Calculated properties

MnZn<sub>2</sub>AgS<sub>4</sub> (I-42m, #121), Se<sub>S</sub> defect, site fraction 1/16
functional: HSE06 hybrid DFT
net magnetic moment of the simulation cell (spin only): 16 μB
largest local magnetic moment (spin contribution): 4.088 μB

Heusler TiCo2Al (Fm-3m), Pb substituting for Al, 1 in 8
functional: DFT (PBEsol)
near-Fermi-level density of states (DOS, window half-width ≈ 0.4 eV): 0.571 states/eV per atom
near-E<sub>F</sub> spin polarization: 34.94 %
net magnetic moment of the simulation cell (spin only): 8.854 μB
largest local magnetic moment (spin contribution): 0.743 μB

ordered Mg<sub>0.5</sub>Zn<sub>1.5</sub>SnO<sub>4</sub> (Imm2, #44), neutral v<sub>Zn</sub> defect (6-fold site), simulation box of 28 atoms
functional: HISS
calculated largest spacing between adjacent energy levels near the Fermi level: 1.919 eV
calculated occupied-unoccupied gap: 0.372 eV
largest local magnetic moment (spin contribution): 0.551 μB

RhAgF<sub>4</sub> (P2<sub>1</sub>/c, #14), neutral Ag<sub>Rh</sub> defect, simulation box of 24 atoms
functional: r2SCAN meta-GGA
average nearest-neighbor outward relaxation at the defect site: 0.266 Å
maximum change in position of a host atom: 0.473 Å